Calculated properties

PBEsol gives HfNi4Cu (space group F-43m, cubic) a ρ(300 K) of 14 μΩ cm.